Compound  Space group  System  Functional  E$_{vac}$ − E$_{CBM}$ [eV]
ordered Mg$_{0.5}$Cd$_{0.5}$S$_{0.5}$Te$_{0.5}$  #160  (11-20) facet, 4.3 Å slab  PBEsol  3.5